Calculated properties

P4/nmm LaOBr(001) on P-3m1 CaCd2Sb2(0001) / r2SCAN+rVV10 with HSE06 band edges / barrier height for holes going from LaOBr to CaCd₂Sb₂: -4.09 eV / barrier height for electrons going from CaCd₂Sb₂ to LaOBr: 0.36 eV
Cmcm InPO4(010) on P42/mbc PdSe(110) / r2SCAN+rVV10 / W_sep: 0.66 J m-2 / d_min (film–substrate): 2.09 Å / interfacial dipole: 1.62 eV
Ag₂SO₄(001) deposited on Ba₃Nb₂O₈(0001) / r2SCAN+rVV10 / W_sep: 0.57 J m-2 / d_min (film–substrate): 2.32 Å / interfacial dipole: 3.01 eV
TiTc(110) deposited on K₂SiF₆(110) / r2SCAN+rVV10 / d_min (film–substrate): 2.41 Å / interfacial dipole: 1.45 eV
NbNi₃–Si(110) interface / r2SCAN meta-GGA / specific interface energy γi: -0.11 J m-2
largely disordered CaPt/a-ZrO₂, with 2 interfacial O atoms per nm² / r2SCAN with HSE06 band edges (remark: a learned potential made the glass; doubtful) / p-type Schottky barrier height: 4.266 eV
RbPrSe₂(101̄4) deposited on OsSb₂(110) / r2SCAN+rVV10 / W_sep: 0.52 J m-2 / d_min (film–substrate): 2.74 Å / interfacial dipole: -0.96 eV
TiSb₂(110) deposited on SnWO₄(010) / r2SCAN+rVV10 (remark: this method failed a lab check: work of separation) / W_sep: 0.66 J m-2
CdPSe₃/HfNI vdW heterojunction / r2SCAN+rVV10 / interface binding energy: 13.83 meV Å⁻² / separation between the two sheets: 3.687 Å / interfacial dipole: 0.031 eV
NiAl(110) bonded to B-type pentoxide-structured Ta₂O₅(100) / r2SCAN+rVV10 (remark: this method failed its lab check) / W_sep: 0.84 J m-2 / Wad (capped at 2γ_metal): 0.84 J m-2 / wetting angle: 125 deg
a-Al₂Hf₂O₇ in contact with 1L-MoTe₂ / dielectric-dependent PBE0 (remark: a learned potential made the glass; this method failed its lab check) / computed energy gap of the insulator: 6.642 eV
I4/mmm NbGa3(001) on Pm-3m SrHg(110) / r2SCAN+rVV10 / W_sep: 1.80 J m-2 / d_min (film–substrate): 2.71 Å / contact potential difference V_CPD: 1.76 eV
TaSi₂(101̄0) deposited on CuBr(110) / r2SCAN+rVV10 / d_min (film–substrate): 2.28 Å / interfacial dipole: -1.08 eV
Co₂MnGe(110) on top of SiSe₂(010) / r2SCAN+rVV10 with HSE06 band edges (remark: this method failed a lab check: a barrier's change between two metals on one substrate) / n-type Schottky barrier height: 0.81 eV / p-type Schottky barrier height: 1.84 eV
Mo(110) on Sn-ended Zr2SnC(0001) (211 MAX structure) / r2SCAN+rVV10 / W_sep: 3.58 J m-2 / Wad (capped at 2γ_metal): 3.58 J m-2 / wetting angle: 86 deg / separation between the metal and substrate slabs: 2.34 Å
MnGa(101) deposited on FeF₂(101) / r2SCAN+rVV10 / d_min (film–substrate): 2.08 Å / interfacial dipole: 0.25 eV
NiAl(110) bonded to Zr-terminated orthorhombic perovskite-structured SrZrO₃(010) / r2SCAN+rVV10 / separation between the metal and substrate slabs: 2.17 Å
β-AlGaO3/β-Ga2O3 on β-Ga2O3(001) / a dielectric-dependent hybrid with spin–orbit coupling / barrier height for electrons going from β-AlGaO₃ to β-Ga₂O₃: -0.863 eV / computed band gap of β-AlGaO₃: 6.044 eV / computed band gap of β-Ga₂O₃: 5.041 eV
1L-WSSe (Se side down) contacted by Mo(100) / r2SCAN+rVV10 / work of separation without relaxation: 1.521 J m-2 / sheet-to-surface distance: 2.425 Å / contact work function: 3.912 eV / vacuum level change (sheet-covered minus bare surface): 0.840 eV
SrAg₅(112̄1) on top of AlInN₂(010) [wurtzite (10-10)] / r2SCAN+rVV10 with HSE06 band edges (remark: this method failed a lab check: a barrier's change between two metals on one substrate) / n-type Schottky barrier height: 0.99 eV / p-type Schottky barrier height: 1.53 eV
C2/c Ta2O5(100) on Pmc21 InGaN2(010) [wurtzite (10-10)] / r2SCAN+rVV10 with HSE06 band edges / barrier height for holes going from Ta₂O₅ to InGaN₂: -1.92 eV / barrier height for electrons going from InGaN₂ to Ta₂O₅: 1.17 eV
Cu(111) bonded to rhombohedral trifluoride-structured AlF₃(112̄0) / r2SCAN+rVV10 with HSE06 band edges / n-type Schottky barrier height: 1.79 eV
CrSr on amorphous SiO2 / r2SCAN meta-GGA (remark: a learned potential made the glass) / effective workfunction Φ_eff: 3.043 eV / vacuum work function of the electrode cleaved from the insulator: 2.473 eV / ideal work of separation with unrelaxed surfaces: 2.624 J m-2
largely disordered CdHf/a-ZrO₂, with 2 interfacial O atoms per nm² / r2SCAN meta-GGA (remark: a learned potential made the glass; this method failed its lab check) / effective workfunction Φ_eff: 3.527 eV